DFT results

When an As<sub>4</sub>Au<sub>2</sub>Ba(001) slab (Fddd) is calculated with r²SCAN (remark: may be polar), the surface formation energy is 0.64 J m-2.

We ran r²SCAN on the (102) surface of Ba3Dy2O6 (I4/mmm) and found that its surface formation energy is 0.78 J m-2.